Simulation summary

When an ultrathin sheet of SnSSe (+2.4% uniaxial strain along a shortest lattice vector, other dimensions held) is calculated with optB88-vdW, the electron effective mass is 0.37 mₑ.
When monoclinic ordered Ge<sub>0.5</sub>Si<sub>0.5</sub>O<sub>2</sub> (space group C2, No. 5) is calculated with DFT-LDA, the electron effective mass is 0.55 mₑ.